crystal	space group	method	maximum sphere-projected spin moment [μB]
monoclinic Tl₂Cr₂SiTe₆	C2/m, monoclinic	r²SCAN+rVV10	3.12